Calculated properties

Zr6C3O2N in C2/m / r2SCAN / width of the hyperbolic frequency range: 0.00 eV / interband ε2 averaged over 800–2500 nm: 35
intermetallic Mg3Zn3Ga8 in Immm, No. 71 / r2SCAN / width of the hyperbolic frequency range: 0.00 eV / interband ε2 averaged over 800–2500 nm: 68
intermetallic Sr4CdZn in P4/mmm, No. 123 / r2SCAN / width of the hyperbolic frequency range: 0.00 eV / interband ε2 averaged over 800–2500 nm: 23
copper manganese sulfide Cu3MnS4 in I-42m, No. 121 / r2SCAN / width of the hyperbolic frequency range: 0.00 eV / interband ε2 averaged over 800–2500 nm: 5.2
intermetallic Sc2PtZn16 in R3m, No. 160 / r2SCAN / width of the hyperbolic frequency range: 0.00 eV / interband ε2 averaged over 800–2500 nm: 53
Y2RhPt3Al4 in P-4m2 / r2SCAN / width of the hyperbolic frequency range: 0.00 eV / interband ε2 averaged over 800–2500 nm: 36
strontium silver germanide Sr2AgGe in P2_1/m, No. 11 / r2SCAN / width of the hyperbolic frequency range: 0.03 eV / interband ε2 averaged over 800–2500 nm: 14
MgAg6Ga in P-1 / r2SCAN / width of the hyperbolic frequency range: 0.00 eV / interband ε2 averaged over 800–2500 nm: 52